Simulation summary

Y$_{3}$Pd$_{2}$Zn$_{7}$ in R$\bar{3}$m, #166
functional: r2SCAN
nearest neighbours (Pd–Zn): 2.61 Å
nearest neighbours (Zn–Zn): 2.65 Å
nearest neighbours (Y–Pd): 3.08 Å
nearest neighbours (Y–Zn): 3.11 Å

C$_{11}$H$_{15}$ClN$_{2}$O$_{3}$S in P$\bar{1}$, #2
functional: r2SCAN+rVV10
nearest neighbours (H–N): 1.02 Å
nearest neighbours (C–H): 1.08 Å
nearest neighbours (C–O): 1.23 Å
nearest neighbours (C–N): 1.36 Å
nearest neighbours (C–C): 1.38 Å
nearest neighbours (O–S): 1.45 Å

K$_{3}$CdO in Cm, #8
functional: r2SCAN+rVV10
nearest neighbours (Cd–O): 2.20 Å
nearest neighbours (K–O): 2.51 Å
nearest neighbours (Cd–Cd): 3.03 Å

PbInPuCl$_{6}$ in P$\bar{3}$1c, #163
functional: r2SCAN+rVV10
nearest neighbours (Pu–Cl): 2.73 Å
nearest neighbours (Pb–Cl): 2.89 Å
nearest neighbours (In–Cl): 3.13 Å

Sr2Pt4ZnAs3 in P-4m2
functional: r2SCAN
nearest neighbours (Pt–As): 2.51 Å
nearest neighbours (Pt–Zn): 2.53 Å
nearest neighbours (Sr–Zn): 3.33 Å

KCu$_{3}$Cl$_{6}$ in C2/m, #12
functional: r2SCAN+U
nearest neighbours (Cu–Cl): 2.31 Å
nearest neighbours (K–Cl): 3.17 Å

Ti$_{3}$IrCu$_{2}$ in Cmmm, #65
functional: r2SCAN
nearest neighbours (Ti–Cu): 2.57 Å
nearest neighbours (Ti–Ir): 2.65 Å

CaCu$_{3}$Cr$_{2}$Sb$_{2}$O$_{12}$ in Pn$\bar{3}$, #201
functional: r2SCAN+U
nearest neighbours (Cu–O): 1.97 Å
nearest neighbours (Sb–O): 1.98 Å
nearest neighbours (Cr–O): 1.99 Å
nearest neighbours (Ca–O): 2.62 Å

Rb3Ca(AsO4)2 in C2/m
functional: r2SCAN
nearest neighbours (As–O): 1.69 Å
nearest neighbours (Ca–O): 2.33 Å
nearest neighbours (Rb–O): 2.76 Å

NbMo$_{2}$O$_{6}$ in P4$_{2}$nm, #102
functional: r2SCAN+U
nearest neighbours (Nb–O): 1.96 Å
nearest neighbours (Mo–O): 2.01 Å

Mg$_{2}$ScTaO$_{6}$ in R3, #146
functional: r2SCAN
nearest neighbours (Ta–O): 1.93 Å
nearest neighbours (Mg–O): 2.02 Å
nearest neighbours (Sc–O): 2.03 Å

Ca$_{6}$Ga$_{2}$Bi in Immm, #71
functional: r2SCAN
nearest neighbours (Ga–Ga): 2.54 Å
nearest neighbours (Ca–Ga): 3.04 Å
nearest neighbours (Ca–Bi): 3.31 Å

MnRh in Cmmm
functional: r2SCAN
nearest neighbours (Mn–Rh): 2.63 Å

YRuAl$_{11}$ in C2/m, #12
functional: r2SCAN
nearest neighbours (Al–Al): 2.59 Å
nearest neighbours (Ru–Al): 2.59 Å
nearest neighbours (Y–Al): 3.22 Å

Ba3Al2Si3 in Cmcm
functional: r2SCAN
nearest neighbours (Al–Si): 2.54 Å
nearest neighbours (Ba–Si): 3.13 Å

GaICl in C2/m
functional: r2SCAN+rVV10
nearest neighbours (Ga–Cl): 2.15 Å
nearest neighbours (Ga–I): 2.68 Å